PBEsol run on HfZrTaS6 in P312, neutral native hafnium interstitial (Hf_i), 27-atom cell, from the pure elements (remark: doubtful: it includes the strain energy of another functional's geometry) finished: defect formation energy = -2.25 eV
PET-OMat-S (machine-learned potential) run on SmCo2B2 in I4/mmm finished: energy of formation = -0.52 eV/atom
r2SCAN run on MnPd2Sn in Fm-3m, Ge substituting for Sn, 1 in 8 finished: density of states within about 0.4 eV of the Fermi level = 0.391 states/eV per atom, spin polarisation near the Fermi level = -12.48 %, net spin moment of the cell = 34.98 μB, largest spin moment on one atom = 4.310 μB
HSE06 run on Sr2Pt2Pd2P3 in I-4m2, (100) surface, 8.3 Å film finished: work function = 3.81 eV
HSE06 run on Ga6AlAs4Sb3 in P1, phosphorus atom occupying an arsenic lattice site (P_As) (site 2 of 4), 1 in 8 finished: computed widest gap near the Fermi level = 1.065 eV, computed gap between filled and empty levels = 1.065 eV
HSE06 run on InAl9Sb10 in P1, Mg substituting for Al (site 9 of 9), 1 in 18 finished: substitution energy = 0.67 eV
M08-HX run on Pb4Se3Te in Cmmm, sulfur atom occupying a tellurium lattice site (S_Te), 1 in 4 finished: computed widest gap near the Fermi level = 3.069 eV, computed gap between filled and empty levels = 3.069 eV
SevenNet-0 (machine-learned potential) run on RuRh2NiAl4 in P4mm finished: bulk modulus = 183 GPa